Calculated properties

crystal & symmetry & functional & remark & calculated VBM–CBM gap [eV] \\
\hline
rubidium thallium indium bromide (RbTl₂InBr₄) & P2/m, no. 10 & DD-r²SCANH & - & 3.49 \\
VCr3Se3S3 & P1 & HSE06 & not the ground state & 0.70 \\